Calculated properties

RuVSi4 in P4/mmm by SevenNet-0 (machine-learned potential) → volume 15 Å3/atom